First-principles data

We ran PBEsol on CuNi (P-6m2) (on the lattice of PdNi) and found that its avg. NN distance r_NN is 2.590 Å and its average distance from the Cu site to its 12 nearest neighbors is 2.623 Å.